Simulation summary

Task: estimate the DFT (PBEsol) result for Mg at the (10-11)[1-210] symmetric tilt grain boundary in hcp Ru (1.52 solute atoms per nm²) (remark: the same calculation in r2SCAN missed its lab check).
Answer: lowest segregation energy E_seg,min with respect to the most stable solute site in bulk Ru (negative if bound) -0.32 eV

Q: What does harmonic transition-state theory on r2SCAN+rVV10//rev-vdW-DF2 give for the reaction MoF6* → MoF5* + F* on Mo(110) precovered with 7.1 F per nm² (1.12 nm² cell) (remark: the same calculation in rev-vdW-DF2 missed its lab check on clean surfaces' barriers; the layer rearranges into a higher form than its reference, and a lower one may exist; it may split as it lands; no saddle, as the path falls straight to the products; further bonds break past the saddle)?
A: The log10 of the reverse rate constant in s⁻¹ at 300 °C, per site at unit coverages is -3.1.

Task: estimate the scalar-relativistic PBE0 result for an isolated neutral Mg–I atom pair (lowest electronic state found, relative to the separate atoms) (remark: not checked against measurements).
Answer: interatomic potential at 1.8 Å 4.175 eV, interatomic potential at 2 Å 0.346 eV, interatomic potential at 2.2 Å -1.460 eV and interatomic potential at 2.4 Å -2.179 eV

Q: What does HSE06 hybrid DFT give for a N interstitial defect in monoclinic gallium sesquioxide (net spin 1 μB at charge 0 and 0 μB at charge -1, in a metastable form at charge -1) (remark: the host also self-traps holes; such values missed their lab check)?
A: The spectral width of the emission at T = 0 K (h⁺ capture, initial q = -1) is 0.55 eV.

Q: What does r2SCAN meta-GGA give for substitutional N at the O site in a-InGaZnO with In:Ga:Zn = 4:1:1 (charge +1, as N bonded to an O, with O bonded to In at 2.12 Å, In at 2.24 Å, In at 2.60 Å, and N bonded to In at 2.08 Å, In at 2.21 Å, In at 2.23 Å) (remark: a learned potential made the glass)?
A: The O–N bond length is 1.531 angstrom, the highest harmonic LVM wavenumber of the defect in a rigid host is 761 cm⁻¹, the net atomic charge of that O from Bader analysis is -0.88 e and the net atomic charge of that N from Bader analysis is -0.85 e.

Q: What does ωB97M-V/SMD//B3LYP-D4 give for the aqueous cleavage of the Si-O bond of Si(OSi(OH)3)F2-OSi(OH)3 (a cluster model of SiO2) by HF (3 further explicit waters, etchant at 1 mol/L, associative path) (remark: this method missed its lab check)?
A: The Eel(reactant complex) − Eel(separated reactants) is -49.9 kJ/mol, the electronic energy change from the isolated reactants to the first TS (silicon–fluorine bond formation and hydrogen transfer) is -31.8 kJ/mol, the electronic energy of INT1 (adduct) relative to the isolated reactants is -63.8 kJ/mol, the TS2 electronic energy (H transfer, vs. free reactants) is -40.2 kJ/mol, the electronic energy of the second intermediate (adduct) relative to the isolated reactants is -43.2 kJ/mol and the ΔEel of the Si–O bond-breaking transition state TS3 vs. separated reactants is -38.2 kJ/mol.

Q: What does RPA+rSE@PBEsol//r2SCAN+rVV10 give for MoOCl4/hydroxylated m-HfO2(-111), OH density 2.3 nm⁻² terminal and 2.3 nm⁻² bridging (coverage 0.76 per nm², intact) (remark: not checked against measurements; partly dissociated, with a bond stretched by over 18%; a bond of the surface opens)?
A: The adsorbate binding energy Eb (more negative = stronger binding) is -2.69 eV.

Task: estimate the HSE06 (partly with r2SCAN force constants) + T-matrix and Boltzmann transport result for Cr on the Si site in beta-trisilicon tetranitride (P63/m) (neutral, 2 unpaired electrons, 1e20 defects/cm³, averaged over directions) (remark: the same calculation in r2SCAN missed its lab check; leaves out scattering by the defect's spin or reorientation; this method makes the pure crystal's conductivity far too high).
Answer: lattice thermal conductivity at 300 K with defect scattering from the mass difference only 159 W m⁻¹ K⁻¹ and phonon thermal conductivity at 300 K with defect-induced force-constant changes but no mass difference 135 W m⁻¹ K⁻¹

Task: estimate the HSE06 hybrid DFT result for a Cu–vacancy defect pair (Cu_Zn–V_Zn) in ZnO (zinc monoxide) (charge -2, spin 1/2, about Cs symmetry, nucleus: Cu with 4 O at 1.82 to 2.08 Å, part of the defect and with the most spin) (remark: not checked against measurements).
Answer: CQ(⁶³Cu) -94.0 MHz and electric field gradient asymmetry parameter 0.54

Task: estimate the r2SCAN meta-GGA result for an O atom (bonded to 1 Ga and 3 Zn; 2.89 Å from the defect) at an O vacancy (charge +2; the missing O was bonded to 2 Ga and 1 Zn; nearest metals Zn at 2.0 Å, Ga at 2.2 Å, Ga at 2.3 Å, Ga at 2.5 Å and Ga at 3.3 Å) in amorphous indium gallium zinc oxide with an atomic ratio of In:Ga:Zn = 2:1:1 (remark: not checked against measurements; a learned potential made the glass; without the cell's charged background, about 0.2 eV higher per unit of positive charge; with the core hole its sign may differ).
Answer: initial-state O 1s core-level binding energy shift relative to the O average in the defect-free film 0.72 eV and initial-state oxygen 1s core-electron binding energy minus that of the same atom without the defect 0.19 eV

Task: estimate the r2SCAN meta-GGA result for a Zn atom (bonded to 4 O; 3.23 Å from the defect) at interstitial H (charge +1; as a hydroxyl; nearest metals In at 2.5 Å, In at 2.6 Å, In at 2.9 Å, In at 3.2 Å and Zn at 3.2 Å) in amorphous indium zinc oxide with an atomic In:Zn ratio of 1:1 (remark: such values missed their lab check; a learned potential made the glass; includes a lasting rearrangement of the glass).
Answer: ⁶⁷Zn quadrupole coupling C_Q (eQV_zz/h) -14.7 MHz and quadrupolar asymmetry parameter ηQ 0.69

Q: What does r2SCAN meta-GGA give for S on O's site next to a vacancy of Si in alpha-quartz SiO2 (P3221) (charge 0) (remark: such values missed their lab check)?
A: The O 1s XPS binding energy shift from the pristine host (initial-state approximation, one atom 1.5 Å away from the defect center) is 1.51 eV, the O 1s XPS binding energy shift from the pristine host (initial-state approximation, one atom 1.8 Å away from the defect center) is 1.64 eV, the Si 2p XPS binding energy shift from the pristine host (initial-state approximation, one atom 2.0 Å away from the defect center) is 0.61 eV, the O 1s XPS binding energy shift from the pristine host (initial-state approximation, one atom 2.0 Å away from the defect center) is -0.81 eV, the O 1s XPS binding energy shift from the pristine host (initial-state approximation, one atom 2.8 Å away from the defect center) is -0.68 eV and the O 1s XPS binding energy shift from the pristine host (initial-state approximation, one atom 3.0 Å away from the defect center) is -0.39 eV.

Task: estimate the ωB97M-V/C-PCM//B3LYP-D4 result for the aqueous cleavage of the Ta-O bond of TaO(OH)2-OTaO(OH)2 (a cluster model of Ta2O5) by water (helped by NH3) (3 further explicit waters, etchant at 1 mol/L, hydrolysis) (remark: this method missed its lab check; the change with temperature is unreliable; rough, as its top isn't a saddle; the metal has fewer neighbors than in many solids, so may react far more easily than its film; the metal may hold too few waters; ωB97M-V's barriers on metals are below measured ones; forms with a further bridge, which can be much lower, were left out).
Answer: log₁₀(k_TST/s⁻¹) per bond (80 °C, [etchant] = 1 M) -2.4

Q: What does LAK on r2SCAN geometries give for a Zn atom (bonded to 3 O and 1 H; to 4 O without the defect; 2.00 Å from the defect) at an O vacancy holding one H (charge -1; as H on metal; the missing O was bonded to 2 Ga and 1 Zn; nearest metals Ga at 1.8 Å, Zn at 2.0 Å, Ga at 2.8 Å, Zn at 3.1 Å and Zn at 3.6 Å) in low-density amorphous InGaZnO4 (5.24 g/cm³) (remark: such values missed their lab check; a learned potential made the glass; it may ionize in a larger cell; metals trap two of the electrons, and in HSE06 such forms are almost never as stable as charge +1)?
A: The ⁶⁷Zn quadrupole coupling C_Q (eQV_zz/h) is 42.3 MHz.

Q: What does r2SCAN ΔSCF give for an O atom (neighbours In at 2.08 Å (which has 5 O), In at 2.10 Å (6 O), In at 2.24 Å (6 O); 2.49 Å from the defect) at an O vacancy (charge 0; the missing O was bonded to 4 In; nearest metals In at 1.9 Å, In at 2.1 Å, In at 2.2 Å, In at 2.6 Å and In at 3.6 Å) in amorphous indium gallium oxide with an atomic In:Ga ratio of 2:1 (remark: not checked against measurements; a learned potential made the glass; it may ionize in a larger cell)?
A: The XPS chemical shift ΔEb of the O 1s level relative to its mean in the defect-free film is -0.25 eV.

Task: estimate the ωB97X-D3(BJ) result for the TS for the gas-phase reaction of HCl with cyclo[OSiH2OSiH2OSiH2OSiH2] to give HOSiH2OSiH2OSiH2OSiH2Cl (singlet path; second reactant: a molecular model of a siloxane ring of four Si; surface modeled: silica).
Answer: imag. freq. (abs. value) 174 cm⁻¹ and Hirshfeld fragment charge (first reactant) -0.17 e

Task: estimate the transition-state theory on rev-vdW-DF2//r2SCAN+rVV10 result for the reaction O-H* + GaMe3 → O-GaMe2* + CH4 (GaMe3 = trimethylgallium) on amorphous Al2O3 with 7.2×10¹⁴ OH/cm² (1.11 nm² cell, gas at 10 Pa) (remark: this method missed its lab check on sticking probabilities; includes a surface proton's move; one patch of a glass that a learned potential made; the slab has a lower form).
Answer: log₁₀ of the net reaction rate per surface site (s⁻¹) at 150 °C, side reactions ignored 4.4, log₁₀ of the net reaction rate per surface site (s⁻¹) at 250 °C, side reactions ignored 4.3, log₁₀ of the net reaction rate per surface site (s⁻¹) at 350 °C, side reactions ignored 3.9 and log₁₀ of the net reaction rate per surface site (s⁻¹) at 450 °C, side reactions ignored 3.4

Task: estimate the optB88-vdW//rev-vdW-DF2 result for W(OH)* + H* → W* + H2O* on tetragonal WSi2 (112), Si-terminated surface (remark: the same calculation in rev-vdW-DF2 missed its lab check; the saddle is only one stage's, and another may be higher; DFT didn't follow the whole path).
Answer: Ea relative to separately adsorbed reactants 2.51 eV

Q: What does ωB97M-V without VV10//ωB97X-D3(BJ) give for gaseous BrF5 (name: bromine pentafluoride)?
A: The dipole moment is 1.49 D.

Q: What does transition-state theory with Eckart tunneling on ωB97M-V//ωB97X-D3(BJ) (ωB97X-V for some structures) give for the gas-phase reaction WCl5 + SiH3NHSiH3 → W(N(SiH3)2)Cl4 + HCl (second reactant: a molecular model of an imide bridge; surface modeled: silicon nitride) (remark: not checked against measurements; strong spin-orbit coupling is left out)?
A: The base-10 logarithm of the high-pressure-limit probability of reaction per collision at 100 °C is -10.0, the base-10 logarithm of the high-pressure-limit probability of reaction per collision at 200 °C is -9.2, the base-10 logarithm of the high-pressure-limit probability of reaction per collision at 300 °C is -8.6 and the base-10 logarithm of the high-pressure-limit probability of reaction per collision at 400 °C is -8.2.

Q: What does ωB97M-V//r2SCAN+rVV10 give for the reaction N-H* + Ru(EtCp)2 → N-Ru(EtCp)* + EtCpH (Ru(EtCp)2 = bis(ethylcyclopentadienyl)ruthenium) on amorphous Si2N2O with 1.7 NH2, 3.4 OH and 3.4 NH per nm² (1.18 nm² cell) (remark: r2SCAN+rVV10 missed its lab check on barriers; its edge-sharing tetrahedra may be unusually reactive; one patch of a glass that a learned potential made; the slab has a lower form)?
A: The activation barrier from the adsorbed state is 2.65 eV and the energy of the transition state with respect to the separated reactants is 1.60 eV.

Q: What does ωB97M-V//ωB97X-D3(BJ) give for gaseous BCl(NEtMe)⁺ (cation of: chloro(ethylmethylamido)boron)?
A: The spin multiplicity of the lowest electronic state is 1.

Q: What does transition-state theory on rev-vdW-DF2//r2SCAN+rVV10 give for the reaction HfCl4 → HfCl4* (between the inhibitors) at a full inhibitor layer of (dimethylamino)trimethylsilane (bound by SiMe3(NMe2) → SiC3H9* + C2H6N*; 1.3 per nm²) on clean (001) surface of C54-type TiSi2 (1.57 nm² cell, gas at 10 Pa) (remark: not checked against measurements; from a constrained structure, not a true saddle; the inhibitors move aside, over an unknown barrier; the slab has a lower form; the top may be a constrained point on the way into the layer; with estimated vibrations)?
A: The Arrhenius activation energy at 250 °C, relative to the adsorbed state is 0.05 eV, the common logarithm of the forward reaction rate coefficient (per second, from the adsorbed state) at 250 °C is 13.0, the log10 of the rate constant of the reverse reaction in s⁻¹ at 250 °C is -1.5 and the log10 γ (γ = reaction probability per collision) at 250 °C is -0.5.

Task: estimate the rev-vdW-DF2 result for Zr(NMe2)4 adsorbed on bare TiN(100) (coverage 0.86 per nm², intact) (remark: the same calculation in r2SCAN+rVV10 missed its lab check).
Answer: adsorbate binding energy Eb (more negative = stronger binding) -2.68 eV

Q: What does DFT (PBEsol) give for perovskite SrTiO3:Ba (3 Ba_Sr per 4 f.u.) (lowest arrangement found, (001) film clamped to the lattice of SrMoO3, space group Pm, pseudocubic axes a ≤ b, single domain at 0 K and fixed strain) (remark: the same calculation in r2SCAN+rVV10 missed its lab check; for one orientation of the dopants; the cell is polar, so this may be a frozen ferroelectric's response; r2SCAN+rVV10 missed a lab check of how strain shifts anatase's soft mode; omits the quantum motion that keeps real SrTiO3 non-polar)?
A: The electric-field-induced polarisation at 1 MV/cm along the softer of the two film-normal directions is 6.14 μC cm⁻² and the stored energy density at an out-of-plane field of 1 MV/cm in the softer direction is 3.36 J/cm³.

Task: estimate the ωB97M-V//ωB97X-D3(BJ) result for the gas-phase dissociation Cu(OMe)2 → Cu(OMe) + OCH3 (remark: not checked against measurements; the double hybrid and the other functionals disagree).
Answer: bond dissociation energy D_0 2.46 eV

Q: What does r2SCAN meta-GGA give for P substituting for Ni at the (110) twin boundary in MnP-type NiSi (substituting on the most compressed Ni site, one solute atom per 0.68 nm²) (remark: not checked against measurements)?
A: The E_seg vs. substitutional solute in bulk NiSi (E_seg < 0: segregation favored) is -0.05 eV.

Q: What does ωB97M-V//ωB97X-D3(BJ) give for dissociative electron ionisation of an isolated RuH(PF3)2 molecule into Ru(PF3)2⁺, atomic hydrogen and 2 outgoing electrons (remark: not checked against measurements)?
A: The thermodynamic threshold (T = 0 K) is 9.91 eV.

Q: What does LAK on r2SCAN geometries give for the F-43m InP host with beryllium incorporated at 3.12% of the indium lattice positions (6.1×10²⁰ cm⁻³) (periodic array of neutral dopants, at the undoped r2SCAN+rVV10 lattice, no spin-orbit coupling) (remark: not checked against measurements)?
A: The VBM energy of the doped crystal relative to the pristine VBM, after alignment at the host cores is 0.044 eV, the unfolded spectral weight of the valence band maximum is 98 %, the VBM weight on Be is 0.4 %, the CBM shift upon doping, with host-core alignment is 0.038 eV, the unfolded weight at the conduction band edge Ec is 99 % and the Be-projected weight of the conduction-band edge is 0.7 %.

Q: What does HSE06 on r2SCAN+rVV10 geometries give for ZrO2:Sc (Pca2₁, 6.25% cation-site substitution, 1.56% of O sites vacant for charge balance) ((001) film at +1% biaxial strain, one quasi-random Zr30Sc2O63 cell, lowest unconstrained path found for polarization reversal in 32 formula units) (remark: not checked against measurements; the path passes a structure below both polar states)?
A: The barrier height for polarization switching is 15.1 meV per formula unit.

Q: What does harmonic transition-state theory on RPBE//rev-vdW-DF2 give for cyclo[C(CH2CH3)(SiI2)CHCHCHCH]* to cyclo[C(CH2CH3)(SiI)CHCHCHCH]* + I* over Ni-terminated δ-Ni2Si(100) (axes b < a < c)?
A: The lg(k_fwd/s⁻¹) at 200 °C is 10.1, the lg(k_fwd/s⁻¹) at 300 °C is 10.4, the lg(k_fwd/s⁻¹) at 400 °C is 10.7 and the log10 of the reverse rate constant in s⁻¹ at 300 °C, per site at unit coverages is 5.9.

Q: What does harmonic transition-state theory on optB88-vdW//rev-vdW-DF2 give for the surface reaction Al(Me-amd)I(ads) → AlI(ads) + Me-amd(ads) on NiAl(110) with mixed Al/Ni termination (Me-amd: N,N'-dimethylacetamidinate) (remark: the same calculation in rev-vdW-DF2 missed its lab check on barriers; only an estimate, as no saddle converged)?
A: The lg(k_fwd/s⁻¹) at 200 °C is 5.8, the lg(k_fwd/s⁻¹) at 300 °C is 6.8, the lg(k_fwd/s⁻¹) at 400 °C is 7.4 and the log10 of the reverse rate constant in s⁻¹ at 300 °C, per site at unit coverages is 12.2.